Calculated properties

CoPt₂Pd(110) [P4/mmm], 5.7 Å thin film | DFT-r2SCAN | net magnetic moment: 0.80 μB per atom
MnPb₂ [I4/mcm] | MACE-MPA-0 (machine-learned potential) (remark: not the ground state) | bulk modulus: 44 GPa